With rev-vdW-DF2, we obtain for Mo(PF2)(PF3)* → Mo(PF3)* + PF2* on Mo(110) a Mo-P bond length in the transition state (breaking bond) of 2.75 Å, a magnitude of the imaginary frequency at the transition state in the rigid-slab approximation of 117 cm-1, a net atomic Bader charges summed over the adsorbate in the transition state of -0.93 e and a ZPE correction to the forward barrier of -0.02 eV.